DFT results

When the initial uptake of HfCl4 after the inhibitor 1,3-diisopropylimidazol-2-ylidene (100 Pa; a full layer wherever it stays) on clean (110) surface of tungsten in comparison with amorphous SiO2 bearing 4.1 OH per square nanometer (precursor at 10 Pa) is calculated with transition-state theory on r2SCAN+rVV10 (no better than guessing on published processes) (remark: this method missed its lab check on sticking probabilities; first steps on ideal surfaces, not a film's selectivity; one patch of a glass that a learned potential made; the slab has a lower form; this approach missed its lab check on selectivity; uptake on SiO2 may be too high; uptake on W(110) may be too high), the log10[uptake rate on W(110) / uptake rate on SiO2] at 150 °C is 0.0, the log10[uptake rate on W(110) / uptake rate on SiO2] at 250 °C is 0.0 and the log10[uptake rate on W(110) / uptake rate on SiO2] at 350 °C is 0.0.